Calculated properties

[HSEsol] monoclinic HfO2 (P21/c), Lu on Hf's site next to Ti on Hf's site, in its lowest form at each charge (remark: not checked against measurements): relaxation volume (charge 0) = -0.4 Å³
[r²SCAN] 4H-carborundum, As–S complex (As_{Si}–S_{C}), in its lowest form at each charge (remark: the pair may not be bound; not checked against measurements): relaxation volume (charge +2, Fermi level at the valence band top) = 13.7 Å³, relaxation volume (charge +2, Fermi level at the conduction band bottom) = 14.5 Å³, slope of the formation energy with tensile biaxial strain in the (001) plane (charge +2, Fermi level at the valence band top) = -405 meV/%, slope of the formation energy with tensile strain under uniaxial stress along [100] (charge +2, Fermi level at the valence band top) = -162 meV/%